{"compound": "W substituting for one Si atom in the top layer of the Co/Si-terminated CoSi₂(110) surface", "system": "W relaxes off the site", "method": "BEEF-vdW on rescaled rev-vdW-DF2 geometries", "remark": "the same calculation in rev-vdW-DF2 missed its lab check on pure metals", "E_f(W_Si) with respect to solid W and Si [eV]": 1.71, "segregation energy relative to the equivalent site 3.8 Å below the surface (negative if this site is favored) [eV]": 0.62}
{"compound": "P in place of one Si atom 2.7 Å below the Si-terminated hexagonal MoSi2(10-11) surface", "method": "RPBE on rescaled rev-vdW-DF2 geometries", "remark": "the same calculation in rev-vdW-DF2 missed its lab check on pure metals", "substitutional incorporation energy (P source: gaseous PH₃ minus 3/2 H₂, Si sink: crystalline Si) [eV]": 0.36, "segregation energy relative to the equivalent site 4.5 Å below the surface (negative if this site is favored) [eV]": -0.09}
{"compound": "Cu in place of one Ni atom 3.3 Å below the Ni/Si-terminated NiSi(010) surface", "system": "axes b < a < c", "method": "r2SCAN+rVV10 on rescaled rev-vdW-DF2 geometries", "remark": "the same calculation in rev-vdW-DF2 missed its lab check on pure metals", "ΔE for host + Cu(s) → host with Cu replacing one Ni + Ni(s, ferromagnetic) [eV]": 1.28, "segregation energy relative to the equivalent site 5.0 Å below the surface (negative if this site is favored) [eV]": -0.03}
{"compound": "Ta in place of one Mo atom 4.6 Å below the Mo(100) surface", "method": "RPBE on rescaled rev-vdW-DF2 geometries", "remark": "the same calculation in rev-vdW-DF2 missed its lab check on pure metals", "E_f(Ta_Mo) with respect to solid Ta and Mo [eV]": -0.32}
{"compound": "one Mg dopant at a first-layer Rh lattice site of the Rh(110) slab", "method": "RPBE on rescaled rev-vdW-DF2 geometries", "remark": "the same calculation in rev-vdW-DF2 missed its lab check on pure metals", "E_f(Mg_Rh) with respect to solid Mg and Rh [eV]": -1.61, "segregation energy relative to the equivalent site 5.2 Å below the surface (negative if this site is favored) [eV]": -0.80}
{"compound": "one magnesium atom incorporated in MnP-type RhSi at the rhodium lattice site 0.5 Å below the (011) surface terminated by silicon", "system": "axes b < a < c, Mg relaxes off the site", "method": "r2SCAN+rVV10 on rescaled rev-vdW-DF2 geometries", "remark": "the same calculation in rev-vdW-DF2 missed its lab check on pure metals", "E_f(Mg_Rh) with respect to solid Mg and Rh [eV]": 1.23, "segregation energy relative to the equivalent site 3.3 Å below the surface (negative if this site is favored) [eV]": -0.62}
{"compound": "C in place of one Si atom in the top plane of the Si/Ti-terminated C54-TiSi2(131) surface", "system": "axes a < b < c, C relaxes off the site", "method": "RPBE on rescaled rev-vdW-DF2 geometries", "remark": "the same calculation in rev-vdW-DF2 missed its lab check on pure metals", "E_sub (C from CH₄(g) − 2 H₂(g), Si to Si(s)) [eV]": 3.13, "segregation energy relative to the equivalent site 4.6 Å below the surface (negative if this site is favored) [eV]": -1.28}
{"compound": "one In dopant at a first-layer Ir lattice site of the Ir(100) slab", "method": "rev-vdW-DF2", "remark": "this method missed its lab check on pure metals; the real surface reconstructs, unlike this one", "substitutional incorporation energy (In source: gaseous InH₃ minus 3/2 H₂, Ir sink: crystalline Ir) [eV]": -3.69, "segregation energy relative to the equivalent site 3.8 Å below the surface (negative if this site is favored) [eV]": -2.26}
{"compound": "Mo_Ru defect 4.2 Å below the Ru(0001) surface", "method": "r2SCAN+rVV10 on rescaled rev-vdW-DF2 geometries", "remark": "the same calculation in rev-vdW-DF2 missed its lab check on pure metals", "E_f(Mo_Ru) with respect to solid Mo and Ru [eV]": -0.20}
{"compound": "one Ti dopant at a first-layer Cu lattice site of the Cu(111) slab", "method": "BEEF-vdW on rescaled rev-vdW-DF2 geometries", "remark": "the same calculation in rev-vdW-DF2 missed its lab check on pure metals", "E_f(Ti_Cu) with respect to solid Ti and Cu [eV]": 0.58, "segregation energy relative to the equivalent site 4.1 Å below the surface (negative if this site is favored) [eV]": 0.36}
{"compound": "Cl in place of one Si atom 4.1 Å below the Si-terminated NbSi2(10-12) surface", "method": "r2SCAN+rVV10 on rescaled rev-vdW-DF2 geometries", "remark": "the same calculation in rev-vdW-DF2 missed its lab check on pure metals", "E_sub (Cl from HCl(g) − ½H₂(g), Si to Si(s)) [eV]": 2.89}
{"compound": "As in place of one Al atom 2.2 Å below the Al/Rh-terminated RhAl(110) surface", "method": "r2SCAN+rVV10 on rescaled rev-vdW-DF2 geometries", "remark": "the same calculation in rev-vdW-DF2 missed its lab check on pure metals", "substitutional incorporation energy (As source: gaseous AsH₃ minus 3/2 H₂, Al sink: crystalline Al) [eV]": 1.56, "segregation energy relative to the equivalent site 4.3 Å below the surface (negative if this site is favored) [eV]": -0.61}
{"compound": "NiAl(110) slab with one P atom substituted at the Al site 4.2 Å below its Al/Ni-terminated surface", "method": "rev-vdW-DF2", "remark": "this method missed its lab check on pure metals", "substitutional incorporation energy (P source: gaseous PH₃ minus 3/2 H₂, Al sink: crystalline Al) [eV]": 0.85}
{"compound": "Sb in place of one Al atom 2.8 Å below the Al-terminated RuAl(100) surface", "method": "RPBE on rescaled rev-vdW-DF2 geometries", "remark": "the same calculation in rev-vdW-DF2 missed its lab check on pure metals", "substitutional incorporation energy (Sb source: gaseous SbH₃ minus 3/2 H₂, Al sink: crystalline Al) [eV]": 0.30, "segregation energy relative to the equivalent site 5.8 Å below the surface (negative if this site is favored) [eV]": 0.22}
{"compound": "As_Al in Al₃Sc(111) (top surface layer, Al/Sc-terminated)", "method": "rev-vdW-DF2", "remark": "this method missed its lab check on pure metals; run without spin, though it may be magnetic", "substitutional incorporation energy (As source: gaseous AsH₃ minus 3/2 H₂, Al sink: crystalline Al) [eV]": -1.77, "segregation energy relative to the equivalent site 4.9 Å below the surface (negative if this site is favored) [eV]": -0.88}